Computed values

According to r2SCAN+rVV10, the Cu(111) surface carrying 13.7 adsorbed oxygen atoms per nm², with no termination before adsorption (cell area 0.66 nm²) (remark: a rebuilt layer, which a real surface needn't reach; from a provisional projection) has an initial-state average ICOHP of the back bonds to Cu left unbroken, for surface Cu that gains 1 added O neighbours of -0.83 eV and a bond-averaged ICOHP for intact back bonds from surface Cu with 1 added O to neighboring Cu, after modification of -0.77 eV.